At the r²SCAN level, CaSc5Al3 (P63/mcm) shows a principal component of the electric field gradient at the calcium site of 0.72 ×10²¹ V/m², a quadrupole asymmetry parameter for calcium of 0.00, an abs(CQ) for Ca of 0.711 MHz, a highest pure quadrupole resonance frequency of calcium of 0.152 MHz, a principal component of the electric field gradient at the aluminum site of 0.97 ×10²¹ V/m² and a quadrupole asymmetry parameter for aluminum of 0.76.
At the r²SCAN + SOC level, Rb2HfSi2O7 (P21/m) shows a r2SCAN Eg w/ SOC of 5.47 eV.